Crystal, Space group, Case, Method, Remark, Result
a-Al2O3 with an OH site density of 7.2 sites/nm², -, "reaction [CH3S]* + Mo(CO)6 → [CH3S]Mo(CO)5* + CO at a full inhibitor layer of methanethiol (bound by MeSH + OH* → CH3S* + H2O; 4.5 per nm²), less one molecule per cell,, supercell area 1.11 nm², p_gas = 10 Pa", transition-state theory on r2SCAN+rVV10, not checked against measurements; an unconfirmed saddle; one patch of a glass that a learned potential made; the slab has a lower form; with estimated vibrations, "activation energy of the reaction from the adsorbed state, from the local Arrhenius slope at 250 °C 1.04 eV; log10 of the prefactor of the reaction from the adsorbed state in s⁻¹ at 250 °C 12.2; log10 k_fwd (k_fwd in s⁻¹, adsorbed reactant) at 250 °C 2.1; log10 of the backward rate constant (s⁻¹) at 250 °C 6.7; log10 of the reactive sticking coefficient at 250 °C -8.5"
aqueous-phase germanium–oxygen bond cleavage by HCl in germanium modeled as the GeH(GeH3)2–OH cluster, -, "1 M pre-complexed etchant, +3 explicit H2O, associative route, alternative to the lowest route found", PBE0-D3(BJ)/SMD//B3LYP-D4, "this method missed its lab check; rough, as a constrained structure stands in for a saddle", "overall free-energy barrier ΔG‡ (25 °C, largest climb from the reactants or any earlier minimum) 35.3 kJ mol⁻¹"
gas-phase reaction Hacac → CH3C(O)CHCCH2 + H2O, -, Hacac: acetylacetone (enol), ωB97M(2)//PBE0-D3(BJ), not checked against measurements, enthalpy of reaction at 298 K 172.2 kJ mol⁻¹
amorphous InGaZnO4 quenched at 270 K/ps, -, "O atom (bonded to 1 In and 2 Ga; 3.78 Å from the defect) at an O vacancy (charge +2; the missing O was bonded to 1 Ga and 2 Zn; nearest metals Zn at 2.2 Å, Zn at 2.4 Å, Ga at 2.5 Å, Ga at 2.7 Å and Ga at 2.7 Å)", LAK on r2SCAN geometries, such values missed their lab check; a learned potential made the glass; includes a lasting rearrangement of the glass, ¹⁷O quadrupolar coupling constant C_Q 4.47 MHz
Os2Al3, I4/mmm, "vacancy-mediated Al self-diffusion jump, 2.68 Å hop from the Al 4e site to a symmetry-equivalent site, Δr = (-0.5, -0.5, 0.11) in fractional coordinates", r2SCAN + a wind-force scattering model, this method missed its lab check; its sign is often wrong in transition metals, "electron-wind coefficient K = Z*_wind ρ for current along the jump (negative for a push along the electron flow) -145 μΩ cm; product of resistivity and wind effective charge number, K, current along the c axis (negative if the atom is pushed with the electrons) -313 μΩ cm; electron-wind coefficient K, wind effective charge times resistivity, for current perpendicular to c (negative for a force along the electron flow) -63 μΩ cm"
Co(0001) (clean surface), -, "reaction [C2H3O2]* + Hf(NMe2)4 → NMe2* + [C2H3O2]Hf(NMe2)3* (Hf(NMe2)4 = tetrakis(dimethylamido)hafnium) at a full inhibitor layer of acetic acid (bound by AcOH → C2H3O2* + ½ H2; 6.8 per nm²), less one molecule per cell,, supercell area of 1.47 nm²", optB88-vdW//r2SCAN+rVV10, "not checked against measurements; from a constrained structure, not a true saddle; the true top may be higher", transition-state energy referenced to the reactants at infinite separation 0.96 eV; activation barrier relative to the adsorbed state 1.95 eV
the reaction NH* + O* → OH* + N* on Al/Rh-terminated RhAl(110), -, -, harmonic transition-state theory on r2SCAN+rVV10//rev-vdW-DF2, the same calculation in rev-vdW-DF2 missed its lab check on barriers, "log10(k_f/s⁻¹) at 200 °C, per site at unit coverages -10.7; log10(k_f/s⁻¹) at 300 °C, per site at unit coverages -6.6; log10(k_f/s⁻¹) at 400 °C, per site at unit coverages -3.7; 300 °C reverse rate constant per site at unit coverages, log10(k/s⁻¹) 2.2"
dissociation of adsorbed MoF6 into adsorbed MoF5 and F on F-precovered Mo(110) (10.7 F atoms per nm²), -, A = 1.12 nm², rev-vdW-DF2, "this method missed its lab check on clean surfaces' barriers; the layer rearranges into a higher form than its reference, and a lower one may exist; the layer has a lower arrangement that the search missed; DFT didn't follow the whole path", forward activation barrier from the adsorbed reactant 0.29 eV